Simulation summary

crystal, space group, system, theory, remark, "log₁₀ ceq (dissolved N atoms per host atom, T = 800 °C)"
cubic iron, "Im3̄m, #229", "N in an interstitial position, ferromagnetic state, in equilibrium with 1 bar NH₃ and 1 bar H₂, in the absence of compound formation", RPBE, "this method missed its lab check on heats of solution; beyond the dilute limit, so only a formal value", -1.9